DFT results

PET-OMat-S (machine-learned potential) run on Al4 As3 Sb1 [P-43m, #215] finished: mean atomic volume = 25.2 Å^3/atom
HSE06 run on Ge1 O4 Si1 [P-421m, #113], (1 0 0)-oriented surface, 8.7 Å thin film finished: conduction band minimum below the vacuum level = 5.05 eV
PBEsol run on Co1 Ni1 Si4 [Pmmn, #59], (1 0 0)-oriented surface, 5.7 Å thin film finished: mean density of states in a window of roughly ±0.2 eV centred on E_F = 0.492 states/eV per atom
PBEsol run on 4H-SiC [P63mc, #186], neutral Si-on-C antisite defect (Si_{C}) (site 2 of 2), 32 atoms per supercell finished: mean radial shift ⟨Δr⟩ of the defect's first neighbours (negative if inward) = 0.219 Å, maximum host-atom displacement Δr_max = 0.320 Å